Formula, Symmetry, Method, Result
LiThAlSi2, No. 119, DFT (r2SCAN), bulk resistivity times mean free path along the axis where the product is largest 25.1 ×10⁻¹⁶ Ω m²
Y2AgAl, No. 123, DFT (r2SCAN), bulk resistivity times mean free path along the axis where the product is largest 14.8 ×10⁻¹⁶ Ω m²
CaAg8Al4, I4/mmm, DFT (r2SCAN), bulk resistivity times mean free path along the axis where the product is largest 20.8 ×10⁻¹⁶ Ω m²
PdGa6Al, C2/m, DFT (r2SCAN), bulk resistivity times mean free path along the axis where the product is largest 16.7 ×10⁻¹⁶ Ω m²
Y2CoAuC, No. 123, DFT (r2SCAN), bulk resistivity times mean free path along the axis where the product is largest 20.6 ×10⁻¹⁶ Ω m²
Fe3Se4 (triiron tetraselenide), No. 2, DFT (r2SCAN), bulk resistivity times mean free path along the axis where the product is largest 123 ×10⁻¹⁶ Ω m²; current spin polarization 25 %
CaAgIn, No. 189, DFT (r2SCAN), bulk resistivity times mean free path along the axis where the product is largest 18.6 ×10⁻¹⁶ Ω m²
Zr6NiC4, No. 63, DFT (r2SCAN), bulk resistivity times mean free path along the axis where the product is largest 59.8 ×10⁻¹⁶ Ω m²
La2MgIn3, Fmmm, DFT (r2SCAN), bulk resistivity times mean free path along the axis where the product is largest 34.7 ×10⁻¹⁶ Ω m²
Ca8CuGa2, C2/m, DFT (r2SCAN), bulk resistivity times mean free path along the axis where the product is largest 57.9 ×10⁻¹⁶ Ω m²
YPt4, Imma, DFT (r2SCAN), bulk resistivity times mean free path along the axis where the product is largest 28.8 ×10⁻¹⁶ Ω m²
Ba7Au4O, No. 12, DFT (r2SCAN), bulk resistivity times mean free path along the axis where the product is largest 43.0 ×10⁻¹⁶ Ω m²
SbTe3, No. 123, r²SCAN+rVV10, bulk resistivity times mean free path along the axis where the product is largest 8.11 ×10⁻¹⁶ Ω m²
Mn2CrGeSe6, No. 146, DFT (r2SCAN), bulk resistivity times mean free path along the axis where the product is largest 56.7 ×10⁻¹⁶ Ω m²; current spin polarization 44 %
Li6Sr3Pb5, No. 71, DFT (r2SCAN), bulk resistivity times mean free path along the axis where the product is largest 59.5 ×10⁻¹⁶ Ω m²
ScMg3Rh3, Cmmm, DFT (r2SCAN), bulk resistivity times mean free path along the axis where the product is largest 16.3 ×10⁻¹⁶ Ω m²